Calculated properties

## BH3(ads) on Ru(10-11)
rev-vdW-DF2 results
shortest B–Ru bond length between adsorbate and surface: 2.17 angstrom
shortest H–Ru bond length between adsorbate and surface: 1.85 angstrom
longest intra-adsorbate B-H bond length: 1.31 angstrom